Within HSE06 ΔSCF, a Si atom (bonded to 4 O at 1.60 to 1.64 Å; 5.2 Å from the defect's centre; 3.5 Å into the amorphous SiO2 from the interface) at interstitial H (charge +1; at the interface) in a stack of N-incorporated SiO$_2$ on 4H-SiC(11$\bar{2}$0) (remark: atoms' shifts narrowly missed their lab check; one small model of the interface; the frozen core made Si's shifts 12% too large in test molecules; includes this model's interface dipole) is found to have a Si 2p CLS vs. the mean BE inside defect-free 4H-SiC of 3.25 eV.
Within PBEsol ΔSCF on HSE06 geometries, a Si atom (bonded to 3 Si at 2.35 to 2.41 Å; 2.1 Å from the defect's centre; 5.1 Å into the Si from the interface) at a Si vacancy (charge -1; spin moment 1 μB; 3.8 Å into the Si from the interface) in a stack of Si$_3$N$_4$/Si(001) interface (remark: atoms' shifts narrowly missed their lab check; one small model of the interface; the mean of any spin-split line; atoms move off their sites; the frozen core made Si's shifts 12% too large in test molecules) is found to have a ΔE$_B$(Si 2p) referenced to the mean E$_B$ inside the Si without the defect of -0.78 eV.
A Si atom (bonded to 3 O at 1.59 to 1.89 Å and 1 Si at 2.35 Å; 3.3 Å from the defect's centre; 0.6 Å into the amorphous SiO2 from the interface) at a Si dangling bond (backed by three O) (charge +1; 1.0 Å into the amorphous SiO2 from the interface) in a stack of Si(111) with an overlayer of SiO$_2$ (model 2) was studied in r²SCAN ΔSCF on HSE06 geometries (remark: atoms' shifts narrowly missed their lab check; one small model of the interface; a final state kept from drawing electrons into an empty level; the frozen core made Si's shifts 12% too large in test molecules; includes this model's interface dipole), where its ΔE$_B$(Si 2p) referenced to the mean E$_B$ inside the Si without the defect equals 3.79 eV.
The V$_{O}$–H$_{i}$ complex in tetragonal hafnium orthosilicate [I4$_1$/amd] (charge -1, atom: Si with 3 O at 1.68 to 1.71 Å, 1.4 Å from the defect) was studied in PBEsol ΔSCF on r²SCAN geometries (remark: such values missed their lab check; the frozen core may make Si's shifts 10 to 20% too large), where its Si 2p binding energy shift with respect to the pristine bulk equals -1.68 eV.
A Si atom (bonded to 4 O at 1.62 to 1.65 Å; 2.8 Å from the defect's centre; 1.1 Å into the amorphous SiO2 from the interface) at an O vacancy with added H (charge +1; 1.0 Å into the amorphous InGaZnO4 from the interface) in a stack of bilayer model 2 of a-SiO$_2$ on top of a-InGaZnO$_4$ was studied in r²SCAN ΔSCF on HSE06 geometries (remark: atoms' shifts narrowly missed their lab check; one small model of the interface; includes a wider rearrangement of the stack; the frozen core made Si's shifts 12% too large in test molecules), where its defect-induced shift in the Si 2p binding energy of the same atom equals 0.83 eV.
Within r²SCAN ΔSCF on HSE06 geometries, a Si atom (bonded to 4 O at 1.60 to 1.74 Å; 2.9 Å from the defect's centre; 0.3 Å into the amorphous SiO2 from the interface) at an O vacancy (charge 0; 1.3 Å into the amorphous SiO2 from the interface) in a stack of amorphous SiO$_2$ on the ($\bar{2}$01) surface of β-Ga$_2$O$_3$ (remark: atoms' shifts narrowly missed their lab check; one small model of the interface; the frozen core made Si's shifts 12% too large in test molecules) is found to have a silicon 2p binding energy minus its average over the interior of the amorphous SiO$_2$ lacking the defect of 0.30 eV.